Simulation summary

low-density non-crystalline InGaZnO<sub>4</sub> (mass density 5.53 g/cm³), O atom (bonded to 3 In and 1 Zn; 2.82 Å from the defect) at an O vacancy holding one H (charge -1; as H on metal; the missing O was bonded to 3 In and 1 Ga; nearest metals Ga at 2.0 Å, In at 2.2 Å, In at 2.3 Å, In at 2.7 Å and In at 3.0 Å) / HSE06 on r2SCAN geometries (remark: such values missed their lab check; a learned potential made the glass; metals trap two of the electrons, and in HSE06 such forms are almost never as stable as charge +1) / ¹⁷O NMR quadrupolar coupling parameter C_Q: 1.66 MHz